Computed values

According to r2SCAN+rVV10, H2O adsorbed on a full inhibitor layer of 1-hexyne (bound by BuCCH → C6H9* + ½ H2; 6.3 per nm²) on bare Ru(0001) slab (lateral cell area: 1.57 nm²) (remark: this method missed its lab check on layers' densities and losses) has an E_ads of the molecule (negative = bound) of -0.17 eV.